Computed values

1. tetragonal Co-Ga-Al compound Co5Ga4Al (P4/mmm, no. 123), ε = +1.5% along [110], all other strain components zero: r²SCAN+rVV10 E_strain 2.933 meV atom⁻¹, applied uniaxial stress (σ > 0 for tension) 5.245 GPa
2. AuBe5-type UNi5, (111)-plane biaxial strain: +3%: GGA-PBEsol E_strain 22.68 meV atom⁻¹, average in-plane stress (tensile positive) 9.379 GPa
3. trigonal barium vanadium oxide (Ba5V5O14) (P-3m1, no. 164), (0001)-plane biaxial strain: +1%: GGA-PBEsol (remark: doubtful) E_strain 1.655 meV atom⁻¹, average in-plane stress (tensile positive) 2.014 GPa
4. orthorhombic bismuth trisulfide (Pccn, no. 56), (001)-plane biaxial strain: +1.6%: MACE-MPA-0 (machine-learned potential) E_strain 2.210 meV atom⁻¹, average in-plane stress (tensile positive) 0.718 GPa
5. α-silver gallium oxide, -0.8% uniaxial strain parallel to [0001]: WC E_strain 1.012 meV atom⁻¹, applied uniaxial stress (σ > 0 for tension) -3.394 GPa
6. Ru2GeSi (P21), -1.2% biaxial strain in the (010) plane: PET-OMAD-S+D3(BJ) (machine-learned potential) E_strain 3.557 meV atom⁻¹, average in-plane stress (tensile positive) -3.705 GPa
7. L12 TiCo3 (Pm-3m, no. 221), ε = +2.4% along [111], all other strain components zero: CHGNet 0.3.0 (machine-learned potential) E_strain 3.917 meV atom⁻¹, applied uniaxial stress (σ > 0 for tension) 5.030 GPa
8. Mg3S2Te (P-3m1), -2% uniaxial strain along [11-20]: r2SCAN meta-GGA E_strain 3.060 meV atom⁻¹, applied uniaxial stress (σ > 0 for tension) -2.427 GPa